First-principles data

vacancy-compensated Y-doped HfO2 (monoclinic, P21/c) with 6.25% Y on cation sites and 1.56% vacancies on O sites (fully relaxed Hf30Y2O63 supercell, one special quasi-random structure) was studied in r2SCAN+rVV10, where its shortest edge length of the pseudo-cubic unit cell equals 5.112 angstrom, its second-longest pseudocubic lattice parameter equals 5.199 angstrom and its largest pseudocubic lattice parameter equals 5.276 angstrom. antipolar orthorhombic (Pbca) HfO2 with Al on 12.5% of the cation sites and compensating vacancies on 3.12% of the O sites, with the dopants clustered on neighbouring sites (stress-free, Hf28Al4O62 cell) was studied in r2SCAN+rVV10 (remark: not checked against measurements), where its shortest edge length of the pseudo-cubic unit cell equals 4.948 angstrom, its second-longest pseudocubic lattice parameter equals 4.983 angstrom and its largest pseudocubic lattice parameter equals 5.186 angstrom. Within DFT-r2SCAN, yttrium–gallium co-doped tetragonal Hf0.5Zr0.5O2 (P42/nmc), on 6.25% and 6.25% of cation sites respectively, with 3.12% of O sites vacant as compensation (fully relaxed Hf14Zr14Y2Ga2O62 supercell, one special quasi-random structure) (remark: not checked against measurements) is found to have a shortest edge length of the pseudo-cubic unit cell of 5.089 angstrom, a second-longest pseudocubic lattice parameter of 5.102 angstrom and a largest pseudocubic lattice parameter of 5.171 angstrom. P21/c ZrO2 with 6.25% of the cations replaced by La and 3.12% by W (fully relaxed Zr29La2WO64 supercell, one special quasi-random structure) was studied in DFT-PBEsol (remark: not checked against measurements), where its shortest edge length of the pseudo-cubic unit cell equals 5.163 angstrom, its second-longest pseudocubic lattice parameter equals 5.240 angstrom and its largest pseudocubic lattice parameter equals 5.322 angstrom. Within DFT-PBEsol, m-phase Hf0.5Zr0.5O2 with P21/c symmetry (polar-phase (011) in-plane lattice, ε∥ = 0%, this phase in its lowest-energy epitaxial orientation, single quasirandom Hf16Zr16O64 supercell) (remark: not checked against measurements) is found to have a shortest edge length of the pseudo-cubic unit cell of 5.094 angstrom, a second-longest pseudocubic lattice parameter of 5.242 angstrom and a largest pseudocubic lattice parameter of 5.394 angstrom. Within DFT-r2SCAN, antipolar orthorhombic (Pbca) Hf0.5Zr0.5O2 doped with 6.25 cat.% Al, charge-compensated by oxygen vacancies on 1.56% of the O sites (polar-phase (111) in-plane lattice, ε∥ = +1%, this phase in its lowest-energy epitaxial orientation, single quasirandom Hf15Zr15Al2O63 supercell) (remark: not checked against measurements) is found to have a shortest edge length of the pseudo-cubic unit cell of 5.031 angstrom, a second-longest pseudocubic lattice parameter of 5.088 angstrom and a largest pseudocubic lattice parameter of 5.249 angstrom. Within DFT (LDA), m-ZrO2 (space group P21/c) with substitutional Al at 12.5% and Ti at 6.25% of cation sites plus charge-compensating vacancies at 3.12% of O sites (fully relaxed Zr26Al4Ti2O62 supercell, one special quasi-random structure) (remark: not checked against measurements) is found to have a shortest edge length of the pseudo-cubic unit cell of 5.048 angstrom, a second-longest pseudocubic lattice parameter of 5.104 angstrom and a largest pseudocubic lattice parameter of 5.229 angstrom. Zr-doped monoclinic (P21/c) HfO2 with 75% of the cation sites substituted, the dopants filling adjacent cation planes in turn, normal to the polar phase's c axis (Zr24Hf8O64 supercell, zero stress) was studied in DFT-HSE06, where its shortest edge length of the pseudo-cubic unit cell equals 5.144 angstrom, its second-longest pseudocubic lattice parameter equals 5.191 angstrom and its largest pseudocubic lattice parameter equals 5.318 angstrom.